First-principles data

r2SCAN+rVV10 run on hydroxylated monoclinic ZrO2(-111) surface with a bridging OH density of 4.5 nm⁻², reaction O-Zr(NMe2)3* + OH → O-Zr(NMe2)2(OH)* + NMe2 (ligand's substitution by a radical; following O-H* + Zr(NMe2)4 → O-Zr(NMe2)3* + HNMe2; the grafted Zr is bonded to two O of the surface), 1.33 nm² cell (remark: not checked against measurements) finished: energy of the separated products relative to the separated reactants = -1.92 eV
r2SCAN+rVV10 run on β-Si3N4(10-10) terminated with 4.5 NH2 and 4.5 NH groups per nm², reaction N-H* + WF6 → N-WF5* + HF (first ligand exchange), 1.32 nm² cell (remark: not checked against measurements; other bonds change too) finished: reaction energy with reactants and products at infinite separation = -0.76 eV, reaction energy from isolated reactants to adsorbed products (before desorption) = -1.38 eV, energy change on desorption of the product molecule (adsorbed → gas) = 0.62 eV
rev-vdW-DF2//r2SCAN+rVV10 run on Ta(110) with a terrace Cl density of 4.9 per nm², etch step *TaOCl + *Cl → TaOCl2(g) (the Ta is an adatom, and takes Cl from the terrace), 1.23 nm² cell (remark: not checked against measurements) finished: E_rxn to the adsorbed product state = 0.43 eV
RPBE//rev-vdW-DF2 run on reaction H2O* + O* → 2 OH* on Al/Rh-terminated RhAl(110) precovered with 6.9 Al(CH3) per nm², 1.01 nm² cell (remark: not checked against measurements; an adsorbed state may be short-lived; the surface itself rearranges; the layer rearranges into a higher form than its reference, and a lower one may exist) finished: ΔE_rxn (species adsorbed separately) = -0.27 eV
RPBE//rev-vdW-DF2 run on reaction AlH2(N(CH3)3)* → AlH(N(CH3)3)* + H* on Al/Cu-terminated θ-CuAl2(101) (remark: this method puts whole depositions too far uphill) finished: ΔE_rxn (species adsorbed separately) = -0.21 eV
RPBE//rev-vdW-DF2 run on reaction Ru(acac)2(CO)2* + O* → Ru(acac)(CO)2* + CH3C(O)2CHC(CH3)O* on Ru(10-15), acac: acetylacetonate (remark: this method puts whole depositions too far uphill) finished: ΔE_rxn (species adsorbed separately) = -0.91 eV
rev-vdW-DF2 run on dissociation of adsorbed SiH2SiH2 into 2 adsorbed SiH2 on the Si-terminated Mo3Si(110) surface precovered with 5.9 O per nm², 1.35 nm² cell (remark: not checked against measurements; an adsorbate has partly split; the layer rearranges into a higher form than its reference, and a lower one may exist) finished: ΔE_rxn (species adsorbed separately) = -0.18 eV
optB88-vdW//rev-vdW-DF2 run on CH3CH2I* dissociation to CH2CH2I* and H* on Ir(111) with 1.9 preadsorbed methylcyclopentadienyl groups per nm², 1.61 nm² cell (remark: not checked against measurements) finished: ΔE_rxn (species adsorbed separately) = 0.05 eV
rev-vdW-DF2//r2SCAN+rVV10 run on ZnF2 surface with (110) orientation, ligand transfer F* + AlCl(CH3)2 → Cl* + AlF(CH3)2, which hands Cl to a top Zn atom (originally bonded to 5 F; already with 1 Cl in place of as many F), 1.65 nm² cell (remark: not checked against measurements; other bonds change too) finished: reaction energy from the separated reactants to the adsorbed products, before desorption = -1.41 eV
optB88-vdW//rev-vdW-DF2 run on the reaction Si2H6* → 2 SiH3* on Si-terminated tetragonal MoSi2(112) precovered with 1.8 C6H6 per nm², 1.65 nm² cell (remark: not checked against measurements; an adsorbed state may be short-lived) finished: ΔE_rxn (species adsorbed separately) = -0.78 eV
optB88-vdW//rev-vdW-DF2 run on reaction H2O* + O* → 2 OH* on Si-terminated TaSi2(10-12) precovered with 11.8 O per nm², 1.53 nm² cell (remark: not checked against measurements; the surface itself rearranges; the layer rearranges into a lower form than its reference; the layer has a lower arrangement that the search missed) finished: ΔE_rxn (species adsorbed separately) = -2.16 eV
r2SCAN+rVV10//rev-vdW-DF2 run on reaction Rh(MeCp)(chd)* → Rh(cyclo[CH2CHCHCHCHCH])(MeCp)* + H* on Rh(100), chd: 1,3-cyclohexadiene (remark: this method puts whole depositions too far uphill; an adsorbed state has a lower form, perhaps behind a barrier; a bond is so stretched that an adsorbate may be little more than its pieces) finished: ΔE_rxn (species adsorbed separately) = -3.41 eV
rev-vdW-DF2 run on CH3NC(CH3)NCH2(ads) → CH3NC(CH3)NCH(ads) + H(ads) on Al-terminated NiAl(100) (remark: not checked against measurements) finished: ΔE_rxn (species adsorbed separately) = 0.48 eV
rev-vdW-DF2 run on reaction MoBr4* + SiI3* → MoBr3* + SiBrI3* on the Si-terminated Mo5Si3(110) surface (remark: this method puts whole depositions too far uphill) finished: ΔE_rxn (species adsorbed separately) = -1.77 eV
r2SCAN+rVV10 run on amorphous SiOₓ with x = 1.5 (modelled as Si44O66), reaction Si-Si + H2 → Si-H + H-Si of one molecule with one Si-Si bond, mean over 2 typical bonds (remark: this method missed its lab check on reaction energies; the glass is a bond-switching model) finished: reaction energy relative to the gas-phase molecule and the pristine glass (negative = exothermic) = 0.55 eV
rev-vdW-DF2 run on the reaction SiH2I2* → SiHI2* + H* on Si-terminated CoSi2(111) precovered with 0.7 iPr-dad per nm², 1.49 nm² cell, iPr-dad: 1,4-diisopropyl-1,4-diazabutadiene (remark: not checked against measurements) finished: ΔE_rxn (species adsorbed separately) = -1.31 eV
optB88-vdW//rev-vdW-DF2 run on the reaction Pt(CH3)(cod)* → Pt(cod)* + CH3* on Pt(111), cod: 1,5-cyclooctadiene (remark: this method puts whole depositions too far uphill) finished: ΔE_rxn (species adsorbed separately) = -0.84 eV
optB88-vdW//rev-vdW-DF2 run on the reaction Ru(C6H6)* → Ru* + C6H6* on Al-terminated RuAl(100) precovered with 9.3 Al per nm², 1.07 nm² cell (remark: this method puts whole depositions too far uphill) finished: ΔE_rxn (species adsorbed separately) = 0.61 eV
HSE06-D3(BJ)//r2SCAN+rVV10 run on amorphous Si2N2O with 1.7 NH2, 3.4 OH and 3.4 NH per nm², etch step (*NH)2(*O)Si(OH) + HF(g) + H2O(g) → (*NH)2SiF(OH) + *OH + H2O(g) (HF breaking the Si-O back bond, with H2O as the proton's relay), at the Si that starts bonded to O at 1.62, O at 1.66, N at 1.70 and N at 1.73 Å, whose 1.66 Å bond breaks, 1.18 nm² cell (remark: not checked against measurements; its edge-sharing tetrahedra may be unusually reactive; one patch of a glass that a learned potential made; one site of one small amorphous model; the surface is metastable, as it has a lower form) finished: ΔE_rxn with reactants and products at infinite separation = -0.73 eV, reaction energy from separated reactants to adsorbed products = -1.28 eV, energy required to desorb the volatile reaction product = 0.55 eV
rev-vdW-DF2//r2SCAN+rVV10 run on 3C-SiC(001)-2x1, H-covered except at the site, reaction SiH2(g) → SiH2* (addition to dangling bonds; the Si atom bridges the two sites) at the two atoms of one dimer (bare Si and bare Si), 1.52 nm² cell (remark: not checked against measurements; a structure isn't fully relaxed; other bonds change too; the product isn't quite the equation's) finished: ΔE_rxn from the separated reactants to the product = -3.77 eV
rev-vdW-DF2//r2SCAN+rVV10 run on (100)-oriented Si0.5Ge0.5 with a 2×1 surface whose dimer atoms each carry one F, etch step (*Ge)(*Si)(*SiF)GeF + H(g) → (*Ge)(*SiF)GeHF + *Si• (H• breaking the Ge-Si back bond, from the Ge side), at a site with one Ge that starts bonded to F at 1.75, Si at 2.40, Si at 2.47 and Ge at 2.44 Å, whose 2.40 Å bond breaks, 1.22 nm² cell (remark: not checked against measurements; one random arrangement of the alloy) finished: reaction energy ΔEr (product relative to isolated reactants) = -1.15 eV, reaction energy from separated reactants to product at the most favorable site found = -1.32 eV
r2SCAN+rVV10//rev-vdW-DF2 run on cleavage of SiH2I2* into SiH2I* + I* on a tetragonal WSi2(112) slab terminated by Si and pre-covered by 4.8 CH3 per nm², 1.24 nm² cell (remark: not checked against measurements; the surface itself rearranges) finished: ΔE_rxn (species adsorbed separately) = -0.16 eV
HSE06-D3(BJ)//r2SCAN+rVV10 run on α-Al2O3(0001) slab with a fluorinated surface holding 15.3 F per nm², ligand transfer F* + CH3COCl → Cl* + CH3COF, which hands Cl to a top Al atom (originally bonded to 3 O and 3 F), 1.37 nm² cell (remark: not checked against measurements; a surface atom is also pulled from its site; the product has a lower form) finished: ΔE (separated reactants → separated products) = 2.54 eV, energy of the desorbed gaseous product relative to its adsorbed state = 0.43 eV
r2SCAN+rVV10 run on Si(100)-(2×1), with one H on each dimer atom, etch step (*Si)2(*SiH)SiH + H2O2(g) → (*Si)(*SiH)SiH(OH) + *Si(OH) (H2O2 breaking the Si-Si back bond; doped with P; P in place of a subsurface Si, two bonds from the site), 1.18 nm² cell (remark: not checked against measurements; a state is metallic, and so sensitive to the k-mesh; for very heavy doping, and the dopant's effect is uncertain by about 0.1 eV) finished: reaction energy ΔEr (product relative to isolated reactants) = -4.08 eV
r2SCAN+rVV10//rev-vdW-DF2 run on HCOOH* → COOH* + H* on Mo(110) already carrying 2.7 × 10¹⁴ CH2CHCH2/cm², 1.12 nm² cell (remark: not checked against measurements) finished: ΔE_rxn (species adsorbed separately) = -0.64 eV
r2SCAN+rVV10//rev-vdW-DF2 run on the reaction Al(CH3CH(CH2)CH3)Br* → Al(CH3CH(CH2)CH3)* + Br* on Al-terminated D023-ZrAl3(110) (remark: this method puts whole depositions too far uphill) finished: ΔE_rxn (species adsorbed separately) = -0.01 eV
r2SCAN+rVV10 run on CuCl surface with (110) orientation, ligand transfer Cl* + Hacnac → acnac* + HCl (acnac = 4-iminopent-2-en-2-olate), which hands acnac to a top Cu atom (originally bonded to 3 Cl), 1.60 nm² cell (remark: not checked against measurements; the whole slab distorted, so it may not be the real surface) finished: ΔE (separated reactants → separated products, most stable surface structure found) = 0.32 eV
RPBE//rev-vdW-DF2 run on TiI* to Ti* + I* step over Al-terminated Al3Ti(110) pre-covered by Al(CH3) at 5.7 per nm², 1.4 nm² cell (remark: this method puts whole depositions too far uphill; the layer rearranges into a lower form than its reference; the layer has a lower arrangement that the search missed; the search may have missed a lower arrangement of the layer) finished: ΔE_rxn (species adsorbed separately) = 0.20 eV
r2SCAN+rVV10//rev-vdW-DF2 run on the reaction Hf(HN(CH3)2)Cp(NH)* → HfCp(NH)* + HN(CH3)2* on Hf/N-terminated HfN(100) (remark: this method puts whole depositions too far uphill) finished: ΔE_rxn (species adsorbed separately) = -0.81 eV
optB88-vdW//rev-vdW-DF2 run on the reaction Ni(Cp)* → Ni* + (Cp)* on Ni/Si-terminated NiSi(010) (axes b < a < c) (remark: this method puts whole depositions too far uphill) finished: ΔE_rxn (species adsorbed separately) = -0.26 eV
r2SCAN+rVV10 run on LaF3 surface with (0001) orientation, ligand transfer F* + Al(CH3)2(OCH3) → OCH3* + AlF(CH3)2, which hands OCH3 to a top La atom (originally bonded to 9 F), 1.33 nm² cell (remark: not checked against measurements; other bonds change too) finished: ΔE (separated reactants → separated products) = -0.05 eV, reaction energy from the separated reactants to the adsorbed products, before desorption = -2.07 eV, energy of the desorbed gaseous product relative to its adsorbed state = 2.02 eV
rev-vdW-DF2 run on reaction TiCpCl2* → TiCl2* + (Cp)* on Si/Ti-terminated Ti5Si3(0001) (remark: this method puts whole depositions too far uphill; the program warned about an electronic state; an adsorbate's ring lies on the surface, and has nearly left its metal) finished: ΔE_rxn (species adsorbed separately) = 0.18 eV